First-principles data

When the (001) surface plane of B1 cesium iodide (slab thickness = 11.5 Å) is calculated with DFT (r2SCAN), the electron affinity (EA) is 1.06 eV. When CsI (Pm-3m) is measured, the electron affinity is 0.1 eV. We ran DFT (LDA) on the (110) surface of AlN in Fm-3m (7.2 Å film) and found that its electron affinity (EA) is 3.85 eV. In the lab, AlN (P63mc) shows an electron affinity of 1.9 eV. When the (001) surface plane of orthorhombic CdSb (cadmium antimonide) in Pbca (slab thickness = 8.5 Å) is calculated with DFT (r2SCAN), the electron affinity (EA) is 3.69 eV. When the (11$\bar{2}$0) surface plane of rhombohedral AgTaO$_{3}$ (silver tantalate) in R$\bar{3}$c (slab thickness = 8.2 Å) is calculated with DFT (PBEsol), the electron affinity (EA) is 4.02 eV.